Q: What does HSE06 give for a (110) slab of monoclinic SnGeO3 (space group P21/c) (top layer Sn, then 2 O, from the bulk band edges)?
A: The ionization energy is 5.32 eV.

Q: What does HSE06 give for a (0001) slab of apatite-type Mn3Ba5O12F (top layer half a plane of Ba, then 3 O, from the bulk band edges)?
A: The ionization energy is 5.31 eV.

Task: estimate the HSE06 result for the (110) surface of ZnFeF4 (space group Cmmm) (ending in F over Zn, from the bulk band edges).
Answer: ionization energy 6.41 eV

Q: What does r2SCAN give for a (001) slab of tetragonal CuBO4H4Cl (space group P4/n) (top layer Cl, then 4 H, from the bulk band edges)?
A: The ionization energy is 6.89 eV.